| Compound | Space group | Functional | Computed band-gap energy [eV] | experiment |
|---|---|---|---|---|
| monoclinic Fe2O3 (ferric oxide) | C2/m, monoclinic | r2SCAN+U | 1.83 | Fe2O3 (R-3c): band gap = 2.3 eV (approximate) |
| rhombohedral ScAlB2O6 | R-3, rhombohedral | DD-r2SCANH | 8.15 | - |
| orthorhombic CsPbBr3 (cesium lead bromide) | Cmcm, orthorhombic | HSEsol | 3.41 | - |
| rhombohedral ReNbY2N6 | R3, rhombohedral | DD-r2SCANH with spin-orbit coupling | 1.93 | - |
| trigonal CsSbP2O8 | P-3, trigonal | r2SCAN+rVV10 | 4.12 | - |
| orthorhombic AlMg2AgS4 | Pmn21, orthorhombic | hybrid DFT (HSE06) | 3.83 | - |
| triclinic Ag4P2O7 | P1, triclinic | DFT (r2SCAN) | 1.32 | - |
| orthorhombic NiSr2O3 | Cmcm, orthorhombic | DFT (r2SCAN) | 0.00 | - |
| TlNbOBr4 | C2 | hybrid DFT (HSE06) | 1.78 | - |
| K2SnSe3 | P-1 | r2SCAN+rVV10 | 2.10 | - |
| rhombohedral Ir2CaO4 | R-3m, rhombohedral | r2SCAN+rVV10 | 1.87 | - |
| TlSH | Cmcm | r2SCANh | 1.55 | - |
| rhombohedral ordered MnSe0.4S0.6 | R3m, rhombohedral | hybrid DFT (HSE06) | 3.03 | - |
| triclinic CoCsCl4 | P-1, triclinic | hybrid DFT (HSE06) | 3.07 | - |
| Al(CO3)(OH) | Cc | hybrid DFT (HSE06) | 7.32 | - |
| rhombohedral LiAsF6 (lithium hexafluoroarsenate) | R-3, rhombohedral | r2SCAN0 | 10.21 | - |